Calculated properties

4H-SiC (space group P6₃mc), (Ti_Si + Si_C) complex, 4H polytype, charge +3, spin 1/2, on the quasi-cubic site of C and the quasi-cubic site of Si, about Cs symmetry, nucleus: Si with 3 C at 1.78 to 1.88 Å and 1 Ti at 2.25 Å, 2.25 Å from the atom with the most spin by PBEsol on HSE06 geometries (remark: the ground state is unsure) -> ∫(ρ↑ − ρ↓) dV over the atom's Voronoi cell -0.007 electrons
ferroelectric orthorhombic HfO₂, W_Hf, charge 0, spin 1, about C1 symmetry, nucleus: Hf with 7 O at 2.03 to 2.25 Å, 3.48 Å from the atom with the most spin by PBEsol on HSE06 geometries (remark: the electron may be partly the host's own) -> ∫(ρ↑ − ρ↓) dV over the atom's Voronoi cell 0.006 electrons
HfZrO4 (space group Pc), Sc on Hf's site next to interstitial H, polar orthorhombic phase, Hf and Zr in alternate (001) planes, charge -1, spin 1/2, about C1 symmetry, nucleus: Sc with 7 O at 2.10 to 2.32 Å and 1 H at 2.36 Å, part of the defect, 3.77 Å from the atom with the most spin by HSE06 (remark: this charge is never the stable one) -> ∫(ρ↑ − ρ↓) dV over the atom's Voronoi cell 0.004 electrons, d-orbital spin population in the atom's PAW sphere 0.004 electrons
diamond cubic Si (space group Fd3̄m), (Te_Si + C_Si) complex, charge +1, spin 1/2, about C3v symmetry, nucleus: Si with 4 Si at 2.36 Å, 9.24 Å from the atom with the most spin, mean of 3 alike by DD-PBE0 on HSE06 geometries (remark: sensitive to the k-mesh) -> ∫(ρ↑ − ρ↓) dV over the atom's Voronoi cell 0.003 electrons
α-quartz SiO2 (space group P3221), As on Si's site next to Hf on Si's site, charge 0, spin 1/2, about C1 symmetry, nucleus: Hf with 5 O at 1.91 to 2.84 Å, part of the defect, 3.24 Å from the atom with the most spin by PBEsol on HSE06 geometries (remark: this charge is never the stable one) -> ∫(ρ↑ − ρ↓) dV over the atom's Voronoi cell 0.001 electrons
zinc-blende GaP (space group F4̄3m), (V_Ga + Si_Ga) complex, charge 0, spin 1, about Cs symmetry, nucleus: P with 3 Ga at 2.33 to 2.35 Å, 3.59 Å from the atom with the most spin by DD-PBE0 on HSE06 geometries -> ∫(ρ↑ − ρ↓) dV over the atom's Voronoi cell 0.160 electrons
hexagonal La2O3 (space group P-3m1), Si on La's site next to Y on La's site, charge 0, spin 1/2, about Cs symmetry, nucleus: La with 7 O at 2.37 to 2.75 Å, 7.0 Å from the atom with the most spin by HSE06 (remark: this charge is never the stable one) -> ∫(ρ↑ − ρ↓) dV over the atom's Voronoi cell 0.003 electrons, d-orbital spin population in the atom's PAW sphere 0.002 electrons, f-orbital spin population in the atom's PAW sphere 0.001 electrons
wurtzite GaN, (Mn_Ga + F_N) complex, charge +2, spin 2, about Cs symmetry, nucleus: F with 3 Ga at 2.17 to 2.22 Å and 1 Mn at 2.29 Å, part of the defect, 2.29 Å from the atom with the most spin by HSE06 -> ∫(ρ↑ − ρ↓) dV over the atom's Voronoi cell 0.054 electrons, integrated s spin density inside the atomic PAW sphere 0.003 electrons, p-orbital spin population in the atom's PAW sphere 0.024 electrons
diamond-cubic Ge, Cr_Ge, at the measured lattice, charge -1, spin 3/2, about C3v symmetry, nucleus: Cr with 4 Ge at 2.45 to 2.46 Å, part of the defect and with the most spin by PBEsol on HSE06 geometries (remark: may be spin-contaminated; sensitive to the k-mesh) -> ∫(ρ↑ − ρ↓) dV over the atom's Voronoi cell 3.212 electrons
cubic Y₂O₃, Co_Y, charge +2, spin 3, on the Y site with 6 O at a mean 2.28 Å, about C1 symmetry, nucleus: Y with 6 O at 2.20 to 2.45 Å, 3.81 Å from the atom with the most spin by DD-PBE0 on HSE06 geometries (remark: a lower, rearranged state exists) -> ∫(ρ↑ − ρ↓) dV over the atom's Voronoi cell -0.008 electrons
α-Al₂O₃, (La_Al + Cl_O) complex, charge 0, spin 1/2, about C1 symmetry, nucleus: Cl with 3 Al at 2.13 to 2.25 Å and 1 La at 2.61 Å, part of the defect, 2.61 Å from the atom with the most spin by HSE06 (remark: this charge is never the stable one) -> ∫(ρ↑ − ρ↓) dV over the atom's Voronoi cell 0.054 electrons, p-orbital spin population in the atom's PAW sphere -0.005 electrons, d-orbital spin population in the atom's PAW sphere 0.019 electrons
β-Si₃N₄, Irᵢ, charge +2, spin 1/2, about Ci symmetry, nucleus: Ir with 6 N at 2.26 to 2.54 Å, part of the defect and with the most spin by r2SCAN on HSE06 geometries -> ∫(ρ↑ − ρ↓) dV over the atom's Voronoi cell 0.722 electrons
HfSiO4 (space group I41/amd), Cu on Hf's site, charge -1, spin 1, about C2v symmetry, nucleus: Si with 4 O at 1.63 Å, 3.39 Å from the atom with the most spin, mean of 2 alike by HSE06 -> ∫(ρ↑ − ρ↓) dV over the atom's Voronoi cell 0.003 electrons, p-orbital spin population in the atom's PAW sphere 0.002 electrons, d-orbital spin population in the atom's PAW sphere 0.002 electrons
wurtzite AlN, (Ga_Al + B_Al) complex, charge +1, spin 1/2, about C1 symmetry, nucleus: Al with 4 N at 1.86 to 1.88 Å, 1.88 Å from the atom with the most spin, the higher in isotropic coupling's size of 2 such by PBEsol on HSE06 geometries -> ∫(ρ↑ − ρ↓) dV over the atom's Voronoi cell 0.002 electrons
Si2N2O (space group Cmc21), vanadium (V, which isn't a vacancy) on Si's site, charge -2, spin 3/2, about C1 symmetry, nucleus: Si with 1 O at 1.63 Å and 3 N at 1.63 to 1.75 Å, 3.06 Å from the atom with the most spin by HSE06 -> ∫(ρ↑ − ρ↓) dV over the atom's Voronoi cell 0.015 electrons, integrated s spin density inside the atomic PAW sphere 0.003 electrons, p-orbital spin population in the atom's PAW sphere 0.005 electrons, d-orbital spin population in the atom's PAW sphere 0.003 electrons
MgO (space group Fm-3m), Pt on Mg's site, charge 0, spin 1, about Oh symmetry, nucleus: Pt with 6 O at 2.23 Å, part of the defect and with the most spin by PBEsol on HSE06 geometries -> ∫(ρ↑ − ρ↓) dV over the atom's Voronoi cell 1.241 electrons